Calculated properties

ordered W0.5Mo0.5Se0.5Te1.5 [No. 156] / GW (G0W0 from PBE) (remark: doubtful) / calculated E_gap 1.01 eV
GaInO3 [No. 8], +2% uniaxial strain along [001] / rSCAN / calculated E_gap 1.77 eV [observed: unstrained GaInO3 (β-Ga2O3 type, C2/m): band gap 3.3 eV (approximate)]
Li2TaNbO6 [R-3] / LDA / calculated E_gap 2.73 eV
SnSi2CO8 [C2] / PBE0 / calculated E_gap 5.75 eV